Computed values

α-cristobalite SiO2(101) with 4.9 single silanols per nm², band of the O-H stretch of weakly hydrogen-bonded OH bonded to Si (the higher in wavenumber of 2 such; 2 modes per cell) at the reacting site after the step O-H* + HfCp2Me2 → O-Hf(C5H5)2Me* + CH4, 1.6 nm² cell | PBEsol (remark: not checked against measurements; the product may have lower forms) | infrared intensity (per cell, field normal to the surface) 58 km/mol